With r²SCAN+rVV10 with HSE06 band edges, we obtain for Ag(111) on top of LaAlO$_{3}$(10$\bar{1}$0) an n-type barrier height of 1.84 eV.